DFT results

Task: estimate the HSE06 result for S substituting for O ($\mathrm{S_{O}}$) in α-Al$_{2}$O$_{3}$.
Answer: highest stable charge state 5 e

Task: estimate the r2SCAN with HSE06 band edges result for Re on Si's site in Si2CN4 (space group Aea2).
Answer: highest stable charge state 2 e